Calculated properties

| formula | space group | case | theory | result |
|---|---|---|---|---|
| HfPtS2Te2 | - | atomically thin sheet | PBEsol | lattice constant a 3.734 Å; b-axis length 6.121 Å; average nearest-neighbor distance 2.514 Å; thickness between the outermost atoms 3.339 Å |
| SnSi2O6 | C222 | +1% uniaxial strain along [010] | PBEsol | lattice constant a 5.212 Å; b-axis length 9.630 Å; lattice parameter c 5.837 Å; crystallographic density D_x 3.071 g cm⁻³; average nearest-neighbor distance 1.653 Å; shortest O–neighbor distance in the first coordination shell 1.615 Å |
| ordered MgS0.5Te0.5 | P3m1 | +2% biaxial strain in the (11-20) plane | PBE+D3(BJ) | calculated energy gap 1.31 eV |
| YIn2Al2N5 | Cm | -1% uniaxial strain along [010] | PBE | atomic volume 14.0 Å^3/atom |